Calculated properties

formula & symmetry & system & functional & remark & result \\
\hline
SiC & Cmmm & at 6 GPa & PBEsol+D3(BJ) & - & lowest ω_opt(Γ) (< 0 if imaginary) 213.1 1/cm \\
2H-SnS₂ & - & - & r²SCAN+D3(BJ) & - & V/N 23 Å3/atom \\
Sn₂SSeTe₂ & P3m1, #156 & (0001) plane strained biaxially by -2% & r²SCAN+D3(BJ) & without LO-TO splitting & highest-frequency Γ mode without LO–TO splitting 290 1/cm \\
Y₂OH₄ & R3̄m, #166 & - & PBEsol & - & Debye temperature (elastic) 575.5 K \\